| Crystal | Space group | Case | Functional | Remark | Result |
|---|---|---|---|---|---|
| ScBi$_2$SbTe$_6$ | Cm, #8 | neutral bismuth antisite on the tellurium site (Bi$_{\mathrm{Te}}$) (site 1 of 6), 30-atom host supercell | PBE+D3(BJ) | doubtful: the moment doesn't fit the electron count, so bands are partly filled on this k-mesh | total spin moment m$_s$ of the cell 0.525 μB; max. atomic spin moment m$_s$ 0.037 μB |
| Cd$_2$HgS$_2$Se | P3m1, #156 | neutral fluorine interstitial defect (F$_{\mathrm{i}}$), 24-atom host supercell | HSE06 | doubtful | total spin moment m$_s$ of the cell 0.001 μB; max. atomic spin moment m$_s$ 0.000 μB |
| beta-Si$_3$N$_4$ | P6$_3$/m, #176 | selenium replacing nitrogen (Se$_{\mathrm{N}}$) (site 1 of 2), substitution level 1/16 | optB86b-vdW | doubtful | total spin moment m$_s$ of the cell 0.944 μB |
| GeSiO$_4$ | P2$_1$/c, #14 | silver replacing silicon (Ag$_{\mathrm{Si}}$), substitution level 1/6 | PBEsol | - | total spin moment m$_s$ of the cell 1 μB; max. atomic spin moment m$_s$ 0.362 μB |
| cubic WO$_3$ | - | neutral copper interstitial defect (Cu$_{\mathrm{i}}$), 32-atom host supercell | PBEsol | doubtful | total spin moment m$_s$ of the cell 0.002 μB; max. atomic spin moment m$_s$ 0.000 μB |
| LaY3O6 | P3m1 | Ca substituting for Y (site 1 of 3), 1 in 12 | PBE | - | total spin moment m$_s$ of the cell 0.950 μB; max. atomic spin moment m$_s$ 0.173 μB |
| monoclinic ZrO2 | P21/c | N substituting for O (4-fold site), 6.25% N | LDA | - | total spin moment m$_s$ of the cell 1 μB; max. atomic spin moment m$_s$ 0.661 μB |
| VCoSi | F-43m, #216 | neutral cobalt-site vacancy (v$_{\mathrm{Co}}$), 24-atom host supercell | PW91 | doubtful | total spin moment m$_s$ of the cell 0.314 μB; max. atomic spin moment m$_s$ 0.073 μB |
| ScInO$_3$ | R3c, #161 | titanium replacing indium (Ti$_{\mathrm{In}}$), substitution level 1/8 | PBE | doubtful | total spin moment m$_s$ of the cell 0.482 μB; max. atomic spin moment m$_s$ 0.369 μB |
| AlN | - | neutral nitrogen-site vacancy (V$_{\mathrm{N}}$) in a sheet, 32-atom host supercell | PBE | - | total spin moment m$_s$ of the cell 1 μB; max. atomic spin moment m$_s$ 0.041 μB |
| Sb$_2$Se$_3$ | Pnma, #62 | neutral antimony-site vacancy (V$_{\mathrm{Sb}}$) (5-fold site), 40-atom host supercell | LDA | doubtful: the moment doesn't fit the electron count, so bands are partly filled on this k-mesh | total spin moment m$_s$ of the cell 0.549 μB; max. atomic spin moment m$_s$ 0.168 μB |
| rhombohedral ZnIn2S4 | R3m | Sb substituting for S (next to 3 In), 6.25% Sb | rev-vdW-DF2 | doubtful: the moment doesn't fit the electron count, so bands are partly filled on this k-mesh | total spin moment m$_s$ of the cell 0.559 μB; max. atomic spin moment m$_s$ 0.076 μB |
| ReNCl$_4$ | I4, #79 | sulfur replacing nitrogen (S$_{\mathrm{N}}$), substitution level 1/4 | r²SCAN | - | total spin moment m$_s$ of the cell 1 μB; max. atomic spin moment m$_s$ 0.525 μB |
| ScAlN$_2$ | P-4m2, #115 | neutral aluminum-site vacancy (V$_{\mathrm{Al}}$), 32-atom host supercell | PBE | - | total spin moment m$_s$ of the cell 3 μB; max. atomic spin moment m$_s$ 0.195 μB |
| w-BN | P6$_3$mc, #186 | neutral boron-site vacancy (V$_{\mathrm{B}}$), +1.5% biaxial strain in the (0001) plane, 36-atom supercell | PBE | doubtful: the moment doesn't fit the electron count, so bands are partly filled on this k-mesh | total spin moment m$_s$ of the cell 1.222 μB; max. atomic spin moment m$_s$ 0.229 μB |
| ZrPtS2Se2 | - | I substituting for S (next to 1 Pt and 2 Zr) in a sheet, 25% I | HSEsol | doubtful | total spin moment m$_s$ of the cell 0.500 μB; max. atomic spin moment m$_s$ 0.148 μB |
| W3MoO12 | P4 | N substituting for O (site 4 of 6), 4.17% N | PBEsol | - | total spin moment m$_s$ of the cell 1 μB; max. atomic spin moment m$_s$ 0.406 μB |
| InN | F-43m, #216 | neutral indium-site vacancy (V$_{\mathrm{In}}$), 32-atom host supercell | vdW-DF-cx | - | total spin moment m$_s$ of the cell 3.074 μB; max. atomic spin moment m$_s$ 0.640 μB |
| MgZnO$_2$ | P3m1, #156 | neutral magnesium-site vacancy (V$_{\mathrm{Mg}}$) (site 3 of 3), 48-atom host supercell | PBEsol | doubtful: the moment doesn't fit the electron count, so bands are partly filled on this k-mesh | total spin moment m$_s$ of the cell 1.766 μB; max. atomic spin moment m$_s$ 0.372 μB |
| BeZnO2 | P3m1 | neutral Zn vacancy, 36-atom cell | LDA | doubtful: the moment doesn't fit the electron count, so bands are partly filled on this k-mesh | total spin moment m$_s$ of the cell 1.202 μB; max. atomic spin moment m$_s$ 0.196 μB |
| InAlN$_2$ | P3m1, #156 | neutral aluminum-site vacancy (V$_{\mathrm{Al}}$) (site 2 of 2), 32-atom host supercell | PBE | doubtful: the moment doesn't fit the electron count, so bands are partly filled on this k-mesh | total spin moment m$_s$ of the cell 2.439 μB; max. atomic spin moment m$_s$ 0.444 μB |
| LiInTe$_2$ | P3m1, #156 | neutral lithium-site vacancy (V$_{\mathrm{Li}}$), 36-atom host supercell | HSE06 | - | total spin moment m$_s$ of the cell 1.001 μB; max. atomic spin moment m$_s$ 0.156 μB |
| Ge | P-3m1, #164 | neutral lattice vacancy (V$_{\mathrm{Ge}}$), 36-atom host supercell | PBEsol | - | total spin moment m$_s$ of the cell 0.000 μB; max. atomic spin moment m$_s$ 0.000 μB |
| Sb2S3 | R-3m | neutral S-on-Sb antisite, under +1.5% of biaxial strain in the (0001) plane, 35-atom cell | PBE+D3(BJ) | - | total spin moment m$_s$ of the cell 0.926 μB; max. atomic spin moment m$_s$ 0.136 μB |
| Si$_2$GeN$_4$ | P2$_1$/m, #11 | sulfur replacing nitrogen (S$_{\mathrm{N}}$) (site 2 of 4), substitution level 1/16 | PBEsol | doubtful: the moment doesn't fit the electron count, so bands are partly filled on this k-mesh | total spin moment m$_s$ of the cell 0.833 μB; max. atomic spin moment m$_s$ 0.072 μB |
| Hg$_2$SeTe | P3m1, #156 | manganese replacing mercury (Mn$_{\mathrm{Hg}}$) (next to 1 Se and 3 Te), substitution level 1/18 | LDA | doubtful: the moment doesn't fit the electron count, so bands are partly filled on this k-mesh | total spin moment m$_s$ of the cell 4.75 μB; max. atomic spin moment m$_s$ 4.521 μB |
| Hf$_2$Si$_3$C$_5$ | Cm, #8 | vanadium replacing hafnium (site 1 of 2), substitution level 1/6 | LAK | - | total spin moment m$_s$ of the cell 1 μB; max. atomic spin moment m$_s$ 0.569 μB |
| GaAl$_2$As$_3$ | P3m1, #156 | magnesium replacing gallium (Mg$_{\mathrm{Ga}}$), substitution level 1/4 | PBEsol | doubtful | total spin moment m$_s$ of the cell 0.196 μB; max. atomic spin moment m$_s$ 0.018 μB |
| Mg$_2$SnSiO$_6$ | R3, #146 | iron replacing silicon (Fe$_{\mathrm{Si}}$), substitution level 1/4 | PBEsol | - | total spin moment m$_s$ of the cell 2 μB; max. atomic spin moment m$_s$ 1.726 μB |
| Al4TeSe2S | P3m1 | Sb substituting for Se (site 1 of 2), 1 in 8 | PBE+D3(BJ) | doubtful: the moment doesn't fit the electron count, so bands are partly filled on this k-mesh | total spin moment m$_s$ of the cell 0.558 μB; max. atomic spin moment m$_s$ 0.064 μB |
| LiInTi$_2$O$_6$ | R3, #146 | neutral titanium-site vacancy (V$_{\mathrm{Ti}}$) (site 1 of 2), 40-atom host supercell | BLYP | - | total spin moment m$_s$ of the cell 4 μB; max. atomic spin moment m$_s$ 0.655 μB |
| Cd4Hg2STe5 | P3m1 | neutral Cd vacancy (site 4 of 4), 36-atom cell | WC | - | total spin moment m$_s$ of the cell 0.011 μB; max. atomic spin moment m$_s$ 0.002 μB |